Computed values

Formula & System & Functional & Remark & Lower limit of log10 of the uptake rate on Cu(111) over that on SiO2 (150 °C) & Lower limit of log10 of the uptake rate on Cu(111) over that on SiO2 (250 °C) & Lower limit of log10 of the uptake rate on Cu(111) over that on SiO2 (350 °C) & Upper limit of log10 of the uptake rate on Cu(111) over that on SiO2 (150 °C) & Upper limit of log10 of the uptake rate on Cu(111) over that on SiO2 (250 °C) & Upper limit of log10 of the uptake rate on Cu(111) over that on SiO2 (350 °C) \\
\hline
bare Cu(111) versus amorphous SiO2 with 4.1 OH per nm² & initial uptake of tris(tert-butoxy)(hydroxy)silane with no inhibitor, precursor at 10 Pa & transition-state theory on r2SCAN+rVV10 (no better than guessing on published processes) & this method missed its lab check on sticking probabilities; first steps on ideal surfaces, not a film's selectivity; one patch of a glass that a learned potential made; the limits are for a further step that takes 1 s or no time; the slab has a lower form; this approach missed its lab check on selectivity & -0.1 & 4.2 & 3.9 & 4.1 & 5.6 & 5.7 \\